With MACE-MPA-0 (machine-learned potential), we obtain for Ba₂YZrO₆ (C2/m) (+2.4% (001) biaxial strain, out-of-plane dimension fixed) a total energy per atom referenced to zero strain of 12.97 meV per atom and an average in-plane stress (tensile positive) of 5.073 GPa.

Calculations on ZrPt₆Al (P4/mmm) with EAM (force field) yield a C44 of 35.85 GPa, a Poisson's ratio (Hill) of 0.425, a longitudinal sound speed in the polycrystalline material of 3.686 km s⁻¹, an isotropic aggregate V_S of 1.328 km s⁻¹ and a Debye temperature from elastic constants of 177.8 K.

With OFR2, we obtain for Sr₂AlVO₆ (Fm3̄m) a mean atomic volume of 10.9 Å³ per atom.

Calculations on copper niobate (P1̄) with optPBE-vdW (remark: not the ground state) yield a largest local spin magnetic moment μ_spin of 0.598 μ_B.

Calculations on Pb₃HgSTe₃ (R3m) with MS2 yield a calculated VBM–CBM gap of 0.15 eV.

Calculations on Mg₄TaNbN₆ (Cm) with PET-MAD-S 1.6 (machine-learned potential) yield a Debye temperature from elastic constants of 462.6 K.

With AM05, we obtain for Cd4TeSe3 (Pm-3m) a near-Fermi-level density of states (DOS, window half-width ≈ 0.2 eV) of 0.296 states/eV per atom.

With PBEsol, we obtain for Sc3Rh2Zn (P4/mmm) (remark: without LO-TO splitting) a highest-frequency Γ mode without LO–TO splitting of 291 cm-1.